Calculated properties

Formula  Case  Method  Remark  Interatomic distance between bonded Mo and H atoms [Å]  Shortest Mo-Mo bond distance [Å]  Longest Mo-Mo bond distance [Å]  Surface–adsorbate Mo–C bond length [Å]
bare Mo(110) surface  surface Mo atom (bonded to H and 10 Mo, and to C of the adsorbate; level with the adsorbate-free surface's top heavy atom; one of 2 alike) beside reacted NiCp2 (split into C10H9Ni (on Mo) and H (on Mo)), surface coverage 0.89 nm⁻²  r2SCAN+rVV10  other products may be lower  2.13  2.63  3.14  2.38